First-principles data

Task: estimate the r2SCAN meta-GGA result for a 2D slab of MoSSe (+2% biaxial strain in its plane).
Answer: ⟨dNN⟩ 2.459 Å, out-of-plane distance between the outermost atoms 3.296 Å, shortest Se–neighbor distance in the first coordination shell 2.542 Å and maximum first-shell bond length around selenium 2.552 Å

Q: What does DFT (PBE) give for Sc4AlN5 (I4/mmm, tetragonal) (+2% uniaxial strain along [100], other dimensions held)?
A: The ⟨dNN⟩ is 2.157 Å, the shortest Al–neighbor distance in the first coordination shell is 2.073 Å and the maximum first-shell bond length around aluminum is 2.253 Å.

Task: estimate the DFT (PBE) result for CdZn7S8 (P3m1, trigonal) (+1.8% shear strain between [0001] and [1-100]).
Answer: ⟨dNN⟩ 2.365 Å, shortest Cd–neighbor distance in the first coordination shell 2.493 Å and maximum first-shell bond length around cadmium 2.549 Å

Task: estimate the DFT (PBE) result for CrPb (P63/mmc) (on the lattice of CrSb).
Answer: ⟨dNN⟩ 2.743 Å and avg. NN distance at the Pb site (6 neighbors) 2.743 Å

Task: estimate the DFT (PBEsol) result for BaTiPCl (R3m, rhombohedral) (on the lattice of BaHfPCl).
Answer: ⟨dNN⟩ 2.724 Å and avg. NN distance at the Ti site (6 neighbors) 2.682 Å

Q: What does DFT (PBEsol) give for WAl2 (Cmmm) (on the lattice of TiAl2)?
A: The ⟨dNN⟩ is 2.755 Å and the avg. NN distance at the W site (12 neighbors) is 2.801 Å.

Task: estimate the DFT-LDA result for manganese monoselenide (Pmc21, orthorhombic) (-3% uniaxial strain along [100], other dimensions held).
Answer: ⟨dNN⟩ 2.377 Å, shortest Se–neighbor distance in the first coordination shell 2.377 Å and maximum first-shell bond length around selenium 2.393 Å

Task: estimate the DFT-LDA result for HfNbV2O8 (P2/m, monoclinic) (+4.5% biaxial strain in the (001) plane, other dimensions held).
Answer: ⟨dNN⟩ 1.992 Å, shortest Hf–neighbor distance in the first coordination shell 2.073 Å and maximum first-shell bond length around hafnium 2.148 Å